DFT results

GeO$_6$Sr$_2$Ti (space group Fm$\bar{3}$m), (311) surface plane, another cut by r²SCAN => E$_{surf}$ 1.67 J/m2